Sn2Co3Mn3 (space group P4mm) / SevenNet-l3i5 (machine-learned potential) (remark: not the ground state) / formation enthalpy 0.07 eV per atom
Ruddlesden–Popper Zr2Ba3O7 / DFT-PBE (remark: doubtful: it includes the strain energy of another functional's geometry) / formation enthalpy -3.16 eV per atom
ZnCdMg4O6 (space group P-3m1) / DFT (LDA) (remark: doubtful: it includes the strain energy of another functional's geometry) / formation enthalpy -2.33 eV per atom
CdMgSiGeO6 (space group R3) / SevenNet-0 (machine-learned potential) / formation enthalpy -1.97 eV per atom
magnetite (Fe3O4) (space group Fd-3m) / DFT-PBE / formation enthalpy -1.30 eV per atom; vs observed: formation enthalpy = -1118.4 kJ/mol (magnetite, α, 298 K)
MoTiN2 (space group P6_3/mmc) / AM05 (remark: doubtful: it includes the strain energy of another functional's geometry) / formation enthalpy -1.06 eV per atom
Ge5S2Se3 (space group C2/m) / DFT (LDA) (remark: doubtful: it includes the strain energy of another functional's geometry) / formation enthalpy -0.26 eV per atom
Ta2HfC3 (space group I4/mmm) / DFT-PBEsol / formation enthalpy -0.80 eV per atom